First-principles data

r²SCAN+rVV10 gives ordered Sn₀.₅Ge₀.₅Se (P2₁/c) a lattice parameter a of 7.919 Å, a lattice parameter b of 4.579 Å, a lattice constant c of 11.29 Å, a calculated density of 5.669 g/cm3, a mean distance to the closest neighbouring atom of 2.608 Å and a lattice parameter β (conventional cell) of 91.05 deg.
r²SCAN gives Rh on the Co site in FeCoAs (P31m) (1 out of 9) a lattice parameter a of 6.066 Å, a lattice constant c of 3.588 Å, a mean dopant–neighbour distance over the 12 closest atoms of 2.658 Å and a change in average atomic volume of 1.638 %.
optB86b-vdW predicts that a sheet of TaTe3 (P21/m) (1 layer) has an E_vac − EF of 4.57 eV.
PBEsol gives P on the O site (site 2 of 4) in TiO₂(B) (1 out of 24) a cell spin magnetic moment of 1 μ_B and a highest spin moment of any atom of 0.304 μ_B.